| formula | space group | method | remark | ΔH_mix relative to SrTlSCl (R3m) and BaTlSCl (R3m) [meV per atom] |
|---|---|---|---|---|
| Tl3Sr2BaS3Cl3 | Cm | SCAN | doubtful: it includes the strain energy of another functional's geometry | -0.437 |